Crystal & Space group & Method & Result \\
\hline
Al$_2$Ba$_3$Ge$_2$ & C2/m, monoclinic & DFT (r2SCAN) & states at the Fermi level per eV per atom of its element (Ba 5d) 0.52; states at the Fermi level per eV per atom of its element (Al 3p) 0.44; states at the Fermi level per eV per atom of its element (Ge 4s) 0.020; states at the Fermi level per eV per atom of its element (Ge 4p) 0.30 \\
Sn$_6$P$_2$Se$_3$S & C2/m, monoclinic & r2SCAN+rVV10 & states at the Fermi level per eV per atom of its element (Sn 5s) 0.18; states at the Fermi level per eV per atom of its element (Sn 5p) 0.18; states at the Fermi level per eV per atom of its element (P 3p) 0.40; states at the Fermi level per eV per atom of its element (Se 4p) 0.32; states at the Fermi level per eV per atom of its element (S 3p) 0.17 \\
MnBaSb$_2$ & I4/mmm, tetragonal & r2SCAN+rVV10 & states at the Fermi level per eV per atom of its element (Ba 5d) 0.14; states at the Fermi level per eV per atom of its element (Mn 3d) 0.011; states at the Fermi level per eV per atom of its element (Sb 5s) 0.010; states at the Fermi level per eV per atom of its element (Sb 5p) 0.16 \\
MnFeAl & I4mm & DFT (r2SCAN) & states at the Fermi level per eV per atom of its element (Mn 3d) 0.79; states at the Fermi level per eV per atom of its element (Fe 3d) 1.82; states at the Fermi level per eV per atom of its element (Al 3p) 0.26 \\
AuPd$_3$Sr$_2$Si$_4$ & P-4m2, tetragonal & DFT (r2SCAN) & states at the Fermi level per eV per atom of its element (Sr 4d) 0.51; states at the Fermi level per eV per atom of its element (Pd 4d) 0.37; states at the Fermi level per eV per atom of its element (Au 5d) 0.15; states at the Fermi level per eV per atom of its element (Si 3p) 0.53 \\
CrMn$_2$Te$_4$ & Imma, orthorhombic & r2SCAN+rVV10 & states at the Fermi level per eV per atom of its element (Mn 3d) 0.13; states at the Fermi level per eV per atom of its element (Cr 3d) 0.42; states at the Fermi level per eV per atom of its element (Te 5s) 0.015; states at the Fermi level per eV per atom of its element (Te 5p) 0.36 \\
Co$_4$Ti$_3$Ge$_2$Si$_2$ & Immm, orthorhombic & DFT (r2SCAN) & states at the Fermi level per eV per atom of its element (Ti 3d) 0.61; states at the Fermi level per eV per atom of its element (Co 3d) 0.58; states at the Fermi level per eV per atom of its element (Ge 4s) 0.006; states at the Fermi level per eV per atom of its element (Ge 4p) 0.12; states at the Fermi level per eV per atom of its element (Si 3p) 0.14 \\
Zn$_4$Mg$_4$La$_3$ & Immm, orthorhombic & DFT (r2SCAN) & states at the Fermi level per eV per atom of its element (La 5d) 1.54; states at the Fermi level per eV per atom of its element (La 4f) 0.13; states at the Fermi level per eV per atom of its element (Zn 3d) 0.008 \\
Mn$_2$Ta & Fd-3m, cubic & DFT (r2SCAN) & states at the Fermi level per eV per atom of its element (Ta 5d) 0.77; states at the Fermi level per eV per atom of its element (Mn 3d) 0.77 \\
InPt$_6$Sc$_{12}$ & Im-3, cubic & DFT (r2SCAN) & states at the Fermi level per eV per atom of its element (Sc 3d) 0.92; states at the Fermi level per eV per atom of its element (Pt 5d) 0.078; states at the Fermi level per eV per atom of its element (In 5s) 0.005; states at the Fermi level per eV per atom of its element (In 5p) 0.23 \\
In$_3$AuSr$_3$ & C2/m, monoclinic & DFT (r2SCAN) & states at the Fermi level per eV per atom of its element (Sr 4d) 0.49; states at the Fermi level per eV per atom of its element (Au 5d) 0.10; states at the Fermi level per eV per atom of its element (In 5s) 0.039; states at the Fermi level per eV per atom of its element (In 5p) 0.79 \\
Fe2MnGa & Immm & DFT (r2SCAN) & states at the Fermi level per eV per atom of its element (Fe 3d) 0.66; states at the Fermi level per eV per atom of its element (Mn 3d) 0.53; states at the Fermi level per eV per atom of its element (Ga 4s) 0.052; states at the Fermi level per eV per atom of its element (Ga 4p) 0.21 \\
Ni$_2$Ac$_2$I & P-6m2, hexagonal & r2SCAN+rVV10 & states at the Fermi level per eV per atom of its element (Ac 6d) 0.69; states at the Fermi level per eV per atom of its element (Ac 5f) 0.087; states at the Fermi level per eV per atom of its element (Ni 3d) 0.87; states at the Fermi level per eV per atom of its element (I 5p) 0.063 \\
Al$_4$Zn$_2$Ag$_5$ & C2/m, monoclinic & DFT (r2SCAN) & states at the Fermi level per eV per atom of its element (Ag 4d) 0.050; states at the Fermi level per eV per atom of its element (Zn 3d) 0.009; states at the Fermi level per eV per atom of its element (Al 3p) 0.37 \\
GaMg$_4$Ba & Pmma, orthorhombic & DFT (r2SCAN) & states at the Fermi level per eV per atom of its element (Ba 5d) 0.82; states at the Fermi level per eV per atom of its element (Ga 4s) 0.023; states at the Fermi level per eV per atom of its element (Ga 4p) 0.39 \\
Sn$_4$PtNi$_3$La$_2$ & P-4m2, tetragonal & DFT (r2SCAN) & states at the Fermi level per eV per atom of its element (La 5d) 0.79; states at the Fermi level per eV per atom of its element (La 4f) 0.093; states at the Fermi level per eV per atom of its element (Ni 3d) 0.62; states at the Fermi level per eV per atom of its element (Pt 5d) 0.40; states at the Fermi level per eV per atom of its element (Sn 5s) 0.038; states at the Fermi level per eV per atom of its element (Sn 5p) 0.39 \\
Y6Ge3TeSe2 & C2/m & r2SCAN+rVV10 & states at the Fermi level per eV per atom of its element (Y 4d) 0.15; states at the Fermi level per eV per atom of its element (Ge 4s) 0.00; states at the Fermi level per eV per atom of its element (Ge 4p) 0.15; states at the Fermi level per eV per atom of its element (Te 5s) 0.001; states at the Fermi level per eV per atom of its element (Te 5p) 0.052; states at the Fermi level per eV per atom of its element (Se 4p) 0.040 \\
TiPd2Au & P4/mmm & DFT (r2SCAN) & states at the Fermi level per eV per atom of its element (Ti 3d) 1.18; states at the Fermi level per eV per atom of its element (Pd 4d) 0.16; states at the Fermi level per eV per atom of its element (Au 5d) 0.050 \\
Co4AlGe & Pmc21 & DFT (r2SCAN) & states at the Fermi level per eV per atom of its element (Co 3d) 0.69; states at the Fermi level per eV per atom of its element (Al 3p) 0.17; states at the Fermi level per eV per atom of its element (Ge 4s) 0.027; states at the Fermi level per eV per atom of its element (Ge 4p) 0.18 \\
NiIr2Pt & I-4m2 & DFT (r2SCAN) & states at the Fermi level per eV per atom of its element (Ni 3d) 1.01; states at the Fermi level per eV per atom of its element (Ir 5d) 0.74; states at the Fermi level per eV per atom of its element (Pt 5d) 0.49 \\
SnTlAsTe$_3$ & P2$_1$/m, monoclinic & r2SCAN+rVV10 & states at the Fermi level per eV per atom of its element (Tl 6s) 0.033; states at the Fermi level per eV per atom of its element (Tl 6p) 0.039; states at the Fermi level per eV per atom of its element (Sn 5s) 0.12; states at the Fermi level per eV per atom of its element (Sn 5p) 0.017; states at the Fermi level per eV per atom of its element (As 4s) 0.010; states at the Fermi level per eV per atom of its element (As 4p) 0.060 \\
FePt4 & R-3m & DFT (r2SCAN) & states at the Fermi level per eV per atom of its element (Fe 3d) 0.61; states at the Fermi level per eV per atom of its element (Pt 5d) 0.93 \\
Pd4Al3 & R-3 & DFT (r2SCAN) & states at the Fermi level per eV per atom of its element (Pd 4d) 0.25; states at the Fermi level per eV per atom of its element (Al 3p) 0.34 \\
Ga$_7$Ni$_2$Sc$_3$ & Cmmm, orthorhombic & DFT (r2SCAN) & states at the Fermi level per eV per atom of its element (Sc 3d) 0.71; states at the Fermi level per eV per atom of its element (Ni 3d) 0.47; states at the Fermi level per eV per atom of its element (Ga 4s) 0.029; states at the Fermi level per eV per atom of its element (Ga 4p) 0.27 \\